Computed values

GGA-PBEsol predicts that BaAu2Ga [R-3m] (on the lattice of BaCu2Ga) (remark: doubtful) has a Drude plasma energy (along c) of 3.365 eV.
PET-MAD-S 1.6 (machine-learned potential) gives YTiNb2Ge2 [P4mm] (remark: doubtful: the cell is unstable against strain in DFT) an elastic constant C11 of 128.3 GPa, an elastic constant C12 of 141.0 GPa, an elastic constant C13 of 64.69 GPa, an elastic constant C33 of 187.6 GPa and an elastic constant C44 of 61.46 GPa.
r²SCAN gives SrCu2 [Fd-3m] an energy of formation of 0.11 eV/atom.
OFR2 predicts that orthorhombic TaWMo<sub>4</sub> [Cmmm, no. 65] has a volume of 15.8 Å³/atom.